Q: What does PBEsol ΔSCF on r2SCAN geometries give for the (Te(As) + V(Al)) complex in aluminium arsenide (charge -2, atom: Te with 3 Al at 2.63 Å, part of the defect) (remark: such values missed their lab check, which had only other elements; one k-point can split like atoms by about 0.3 eV)?
A: The Te 3d core-level shift with respect to Te_As in the +1 charge state is -1.44 eV.

Task: estimate the PBEsol on HSE06 geometries result for the (Mg(Hf) + Nb(Hf)) complex in baddeleyite-type hafnium(IV) oxide (charge 0, spin 1/2, about C1 symmetry, nucleus: Hf with 7 O at 2.06 to 2.23 Å, 2.23 Å from the atom with the most spin) (remark: this charge is never the stable one).
Answer: site spin magnetisation (Voronoi-cell integration) -0.010 electrons